Simulation summary

Q: What does r²SCAN+rVV10 give for Tl2ThTe3 in C2/m?
A: The shear modulus is 15 GPa and the Young's modulus is 40 GPa.

Task: estimate the r2SCAN result for Y<sub>3</sub>Ni<sub>6</sub>Zn<sub>5</sub> in Immm, No. 71.
Answer: mean atomic volume 15.5 Å^3/atom

Task: estimate the r²SCAN+D4 result for C2F6 in C2/m.
Answer: magnetic moment 0.00 μB/atom

Task: estimate the r2SCAN result for Sc<sub>2</sub>OsAu (331) in Fm-3m, No. 225.
Answer: surface energy γ 1.66 J m-2

Q: What does r²SCAN+D4 give for BiGeTe<sub>3</sub> in P-31m, No. 162?
A: The calculated bandgap energy is 0.59 eV.

Q: What does r²SCAN+rVV10 give for the (40-1) surface of Bi3Se2S2 in C2/m?
A: The surface energy γ is 0.26 J m-2.

Task: estimate the r2SCAN result for the (10-12) surface of ZrNiGa in P-62c (no spin).
Answer: surface energy γ 1.98 J m-2

Q: What does PBEsol+DMFT at 600 K, paramagnetic give for LiBa2Fe2N3 in C2/c?
A: The instantaneous on-site magnetic moment m<sub>inst</sub> (DMFT) is 2.883 μ_B, the local magnetic moment at long times in dynamical mean-field theory is 2.63 μ_B and the band gap of the paramagnetic state from DMFT is 0.0 eV.

Task: estimate the r2SCAN result for Fe6CoSi in R-3m.
Answer: maximum local magnetic moment 2.84 μ_B, μ_0M_s 2.16 T, absolute spin polarisation at the Fermi level 20 % and energy by which FM order is favored over the best competing order 157 meV per magnetic atom

In experiments on Mg2SiO4 (forsterite, Pnma), the shear modulus is 81.6 GPa. In experiments on Mg2SiO4 (orthorhombic, Pnma), the Young's modulus is 201 GPa (293 K, polycrystal average from single-crystal data).
Task: estimate the r2SCAN result for magnesium orthosilicate (Mg<sub>2</sub>SiO<sub>4</sub>) in Cmc2<sub>1</sub>, No. 36.
Answer: shear modulus 103 GPa and Young's modulus 261 GPa

Q: What does r2SCAN give for LiBaP (10-11) in P6<sub>3</sub>/mmc, No. 194?
A: The surface energy γ is 0.60 J m-2.

Q: What does r2SCAN give for MgBeSi<sub>2</sub>Sb<sub>4</sub> in I-4, No. 82?
A: The mean atomic volume is 27.4 Å^3/atom.

In experiments on Mg2GeO4 (spinel, Fd-3m), the shear modulus is 110 GPa (single crystal, 298 K).
Q: What does r2SCAN give for magnesium orthogermanate (Mg<sub>2</sub>GeO<sub>4</sub>) in P-3m1, No. 164?
A: The shear modulus is 68 GPa and the Young's modulus is 172 GPa.

Task: estimate the r²SCAN+rVV10 result for 1T-zirconium ditelluride.
Answer: calculated bandgap energy 0.00 eV

Q: What does r²SCAN+U give for LiV<sub>2</sub>O<sub>5</sub> in Pmn2<sub>1</sub>, No. 31?
A: The calculated direct gap E<sub>g</sub>^dir is 1.41 eV.

Q: What does HSE06 give for alpha-strontium phosphate in R-3m, No. 166?
A: The calculated bandgap energy is 7.40 eV.

Experiment gives GeTe (amorphous) an optical gap of 0.5 eV (300 K, photon energy where absorption coefficient is 100 cm-1, optical absorption).
Task: estimate the HSE06 result for germanium telluride (GeTe) in Pnma, No. 62.
Answer: calculated bandgap energy 0.54 eV

Task: estimate the PBEsol+DMFT at 600 K, paramagnetic result for MgCoO<sub>2</sub> in P4/mmm, No. 123 (double counting: following, bands: pbesol, kelvin: 600).
Answer: calculated energy gap of the paramagnetic state from dynamical mean-field theory 3.9 eV, largest long-time local moment (z component, paramagnetic DMFT) 2.86 μ_B and maximum root-mean-square z component of the instantaneous local moment in DMFT 2.88 μ_B

Task: estimate the r2SCAN result for FeCo2B in Pnma.
Answer: maximum local magnetic moment 2.79 μ_B, μ_0M_s 1.70 T, absolute spin polarisation at the Fermi level 55 % and energy by which FM order is favored over the best competing order 164.8 meV per magnetic atom

Task: estimate the r²SCAN+U result for SrV<sub>3</sub>O<sub>8</sub> in C2/m, No. 12.
Answer: shear modulus 36 GPa and Young's modulus 90 GPa

Q: What does r²SCAN+DMFT at 600 K, paramagnetic give for Ruddlesden-Popper Sr3Mo2O7 in I4/mmm?
A: The instantaneous on-site magnetic moment m<sub>inst</sub> (DMFT) is 1.823 μ_B, the local magnetic moment at long times in dynamical mean-field theory is 0.76 μ_B and the band gap of the paramagnetic state from DMFT is 0.0 eV.

When Bi2GeTe4 (R-3m) is measured, the density is 7.512 g/cm³ (trigonal, calculated from X-ray cell).
Q: What does rev-vdW-DF2 give for Bi<sub>2</sub>GeTe<sub>4</sub> in R-3m, No. 166?
A: The ρ is 7.30 g/cm3 and the energy relative to competing phases is 4 meV/atom.

Q: What does r2SCAN give for Hf<sub>3</sub>RuRh<sub>4</sub> in Pbam, No. 55?
A: The bulk modulus B is 211 GPa.

Task: estimate the r2SCAN result for CuNi<sub>2</sub>O<sub>4</sub> in Fd-3m, No. 227.
Answer: ρ 6.09 g/cm3, energy relative to competing phases -15 meV/atom, crystal binding energy relative to isolated atoms 4.51 eV per atom and density of states at the Fermi energy 0.62 per eV per atom